Simulation summary

r²SCAN predicts that HfRhPtAl (I-4m2) has a Hf 5d contribution to N(EF) in states per eV per Hf atom of 0.16, a Rh 4d contribution to N(EF) in states per eV per Rh atom of 0.19, a Pt 5d contribution to N(EF) in states per eV per Pt atom of 0.10 and an Al 3p contribution to N(EF) in states per eV per Al atom of 0.13.
r²SCAN predicts that cubic Sr₄Ag (Pm3̄m, cubic) has a mean ε2 over 800–2500 nm (interband only, no Drude term) of 23.
r²SCAN predicts that triclinic Pb₆B₁₀O₂₁ (P1̄, triclinic) has an E_hull of 1 meV atom⁻¹, a crystal binding energy relative to isolated atoms of 5.96 eV per atom, a mass density of 6.09 g/cm^3 and a formation energy E_f calculated with spin–orbit coupling (SOC) of -2.163 eV per atom.
r2SCAN+rVV10 predicts that monoclinic C₁₀H₈CdN₂O₂S₂ (P2₁/c, monoclinic) has an electron mass 7° off the [101̄] direction of 4.4 mₑ, an electron mass 14° off the [101] direction of 6.7 mₑ and a b-axis electron effective mass of 24 mₑ.